With HSE06, we obtain for substitutional H on an O site (H_O) in amorphous InGaZnO4 quenched at 3 K/ps (E_F at the CBM, chemical potentials referenced to ½O2 and ½H2) (remark: a learned potential made the glass; not checked against measurements) a standard deviation over sites of the formation energy (charge +1) of 0.43 eV.
With RPBE//r2SCAN+rVV10, we obtain for the reaction O-H* + Si(nPr)Cl3 → O-Si(nPr)Cl2* + HCl (first ligand exchange) on α-cristobalite SiO2(101) with 4.9 single Si-OH groups per nm² (1.63 nm² simulation cell) (remark: r2SCAN+rVV10 missed its lab check on barriers; a higher saddle may lie on the way) an activation barrier (from the adsorbed state) of 1.06 eV, a transition-state energy (relative to the separated reactants) of 1.32 eV, a reverse barrier (from the adsorbed products) of 1.37 eV and an overall barrier (largest rise from any state to a later one, desorption included) of 1.32 eV.